{"formula": "polar Pca2₁ Hf0.75Zr0.25O2 containing Ga on 12.5% of cation sites together with compensating O-site vacancies on 3.12% of O sites", "case": "stress-free, one quasi-random Hf21Zr7Ga4O62 cell, single domain, axis 1 the long one and 3 along the polarization as counted from fluorite", "xc": "LDA", "remark": "not checked against measurements", "piezoelectric coefficient d33 [pm/V]": -2.4, "piezoelectric coefficient d31 [pm/V]": -1.2, "piezoelectric coefficient d32 [pm/V]": -3.0, "piezoelectric coefficient d15 [pm/V]": -1.2, "piezoelectric coefficient d24 [pm/V]": 10.6, "d33,f with in-plane substrate clamping, along c [pm/V]": -3.75}
{"formula": "activated complex of the gas-phase oxygen transfer IrCl(CO)3 + N2O → IrOCl(CO)3 + N2", "case": "singlet path", "xc": "ωB97X-D3(BJ)", "magnitude of the imaginary vibrational frequency [1/cm]": 672, "Hirshfeld charge of the first reactant fragment [e]": 0.22}
{"formula": "substitutional Cu on the Si sublattice at the Σ9 (221)[1-10] symmetric tilt boundary in fluorite CoSi2", "case": "0.79 solute atoms per nm²", "xc": "RPBE", "remark": "not checked against measurements", "segregation energy at the most favourable site relative to the corresponding bulk CoSi2 site, negative if bound [eV]": -0.53}
{"formula": "an extra W atom in amorphous GeS2", "case": "charge +1, Fermi level at mid-gap, mean over cells' lowest sites", "xc": "HSE06 on r2SCAN geometries", "remark": "not checked against measurements; a learned potential made the glass; charge or spin leaves the guest in some cells; the guest binds to a flaw of the glass in some cells; an electronic state is unsure", "solution energy relative to a free W atom [eV]": -7.81}
{"formula": "(101) surface of α-cristobalite SiO2 with 4.9 Q³ silanols/nm²", "case": "band of the Si-O stretch of OH bonded to Si (mixed with the motion of the slab's own bonds; bend of OH bonded to Si; 7 modes per cell) at the reacting site after the step Sn-O-H* + HfCl4 → Sn-O-HfCl3* + HCl (earlier: SnCl4 binds at O-H and loses Cl as HCl, then H2O replaces the grafted group's Cl with OH, releasing HCl (three times)), 1.6 nm² cell", "xc": "r2SCAN+rVV10", "remark": "not checked against measurements; the product may have lower forms", "infrared band strength per cell for out-of-plane polarisation [km/mol]": 220}
{"formula": "amorphous In-Zn oxide (In:Zn = 1:1)", "case": "O atom (bonded to 3 In and 1 Zn at 2.09 to 2.22 Å), defect-free, quenched sample 6", "xc": "LAK on r2SCAN geometries", "remark": "such values missed their lab check; a learned potential made the glass", "oxygen-17 quadrupolar coupling C_Q [MHz]": -2.90}
{"formula": "bare Rh(111)", "case": "band of the Si-Cl stretch of Cl bonded to Rh and Si (one mode per cell) at the reacting site before the step SiH2Cl* → SiH2* + Cl* (earlier: SiH2Cl2 dissociates at its bond to Cl), 1.0 nm² cell", "xc": "r2SCAN+rVV10", "mean bond distance of the stretching bonds [angstrom]": 2.173, "Cartesian interatomic force constant along the bond [eV/Å²]": 7.0, "share of the assigned vibration in the band [%]": 55}
{"formula": "ZnTe (F-43m) with Na on 1.56% of the Zn sites (2.8×10²⁰ cm⁻³)", "case": "periodic array of neutral dopants, at the undoped r2SCAN+rVV10 lattice, no spin-orbit coupling", "xc": "LAK on r2SCAN geometries", "remark": "not checked against measurements", "Fermi level penetration into the valence band (rigid bands of the pure host, same hole density) [eV]": 0.102, "rigid-band density of states at the Fermi level of the undoped host at the same hole concentration [per eV per cm³]": 4.2e+21}
{"formula": "a-InGaZnO (In:Ga:Zn = 3:1:1)", "case": "O atom (bonded to 4 In at 2.12 to 2.37 Å), defect-free, quenched sample 7", "xc": "r2SCAN with semicore states", "remark": "such values missed their lab check; a learned potential made the glass", "oxygen-17 quadrupolar coupling C_Q [MHz]": -2.12}
{"formula": "V_O close to an interface of Si(001)/SiO2/Al-doped HfO2", "case": "0.8 Å into the amorphous SiO2 from interface 2, the first interface of SiO2 with HfO2, total charge 0, reaction: Si-Si + H2 → Si-H + H-Si", "xc": "HISS", "remark": "one path at one site in one model; an end point may not be fully relaxed; may include a change elsewhere in the stack; the path dips below its end; not checked against measurements", "final-state energy relative to the isolated neutral site and gas-phase H2 [eV]": -0.15}
{"formula": "Si(111), with one OH on each top Si atom", "case": "ordered monolayer of the aminosilane C10H17NSi (O-H* + R-SiMe2(NMe2) → O-SiMe2R* + HNMe2, R = phenyl), 2.61 molecules per nm², 2 per cell", "xc": "rev-vdW-DF2", "remark": "this kind of calculation missed its lab check", "adlayer thickness from the outermost atom of the uncoated surface to that of the adsorbates, disregarding hydrogen [angstrom]": 4.9}
{"formula": "amorphous Ga2O3", "case": "O atom (of a hydroxyl; neighbours Ga at 1.87 Å (which has 4 O), Ga at 1.96 Å (5 O); H at 0.986 Å; 0.99 Å from the defect) at interstitial H (charge -1; as a hydroxyl; nearest metals Ga at 2.5 Å, Ga at 2.5 Å, Ga at 2.7 Å, Ga at 2.9 Å and Ga at 3.1 Å)", "xc": "LAK on r2SCAN geometries", "remark": "such values missed their lab check; a learned potential made the glass; metals trap two of the electrons", "oxygen-17 quadrupolar coupling C_Q [MHz]": 7.88, "EFG asymmetry parameter η": 0.46}
{"formula": "reaction MoF6* + Si* → MoF5* + SiF* on Mo(321) precovered with 5.4 Si per nm²", "case": "1.11 nm² cell", "xc": "RPBE//rev-vdW-DF2", "remark": "the barrier may be too low, as DFT didn't follow the whole path; DFT didn't follow the whole path", "activation energy relative to the separately adsorbed reactants [eV]": 0.58}
{"formula": "gas-phase protolysis MoCp2Cl2 + N2H4 → Mo(NH2NH)Cp2Cl + HCl", "xc": "PBE0-D3(BJ)//ωB97X-D3(BJ)", "remark": "the same calculation in ωB97M-V missed its lab check on transition metals' reaction enthalpies", "ΔrH(298 K) [kJ mol⁻¹]": 71.4}
{"formula": "hydroxylated monoclinic HfO2(-111), with 2.3 terminal OH and 2.3 bridging OH per nm²", "case": "gain peak (mostly the O-H stretch of OH bonded to Hf and Zr) in the infrared difference spectrum (after less before, reacting groups only, field normal to the surface, 20 cm-1 line width) of the step O-H* + ZrCl4 → O-ZrCl3* + HCl, 1.3 nm² cell", "xc": "r2SCAN+rVV10", "remark": "such values missed their lab check in r2SCAN+rVV10; the product may have lower forms", "harmonic wavenumber [1/cm]": 3779}
{"formula": "amorphous Y2Si2O7", "case": "reaction Si-O + NH3 → Si-NH2 + H-O of one molecule with one Si-O bond, at one 1.61 Å bond picked for a low transition state, with the attacked Si bonded to 4 O, and the leaving O to 1 Si and 2 Y at angles of 88° and 141° to the bond, in the product", "xc": "r2SCAN+rVV10", "remark": "a learned potential made the glass; other bonds change too; the attacked bond doesn't fully break", "separation between the Si under attack and the departing O [angstrom]": 1.82, "interatomic distance from the attacked Si center to the N of the reacting molecule [angstrom]": 1.89, "separation of the migrating hydrogen from the molecule-derived nitrogen [angstrom]": 3.18, "separation between the departing oxygen and the hydrogen being transferred [angstrom]": 0.98}